PtTe5 in P2/m / r²SCAN+rVV10 / Re εr at 633 nm wavelength: -15 / ε″(633 nm): 28
NiTeS2 in R-3m / r²SCAN / Re εr at 633 nm wavelength: -4.1 / ε″(633 nm): 14
RhPtGe2 in Pmn21 / r²SCAN / Re εr at 633 nm wavelength: 12 / ε″(633 nm): 20
SrRhPdSn2 in I-4m2 / r²SCAN / Re εr at 633 nm wavelength: -2.3 / ε″(633 nm): 8.0